Simulation summary

According to SevenNet-l3i5 (machine-learned potential), TaPtRhZn [I-4m2] has a lowest optical phonon at the zone centre (negative if imaginary) of 82.25 cm⁻¹.
According to r2SCAN, Hf3ZrC4 [P-6m2] has a formation energy of -0.90 eV/atom.